When LiFeP [P4/nmm] is calculated with PBE, the density of states within about 0.4 eV of the Fermi level is 0.499 states/eV per atom.
When SrZn2Sb2 [P-3m1] is calculated with r²SCAN, the density of states within about 0.4 eV of the Fermi level is 0.033 states/eV per atom.
We ran r²SCAN on lautite (CuAsS) and found that its density of states within about 0.4 eV of the Fermi level is 0.069 states/eV per atom.
When RuPdSi4 [R-3m] is calculated with SCAN (remark: doubtful), the density of states within about 0.4 eV of the Fermi level is 0.343 states/eV per atom.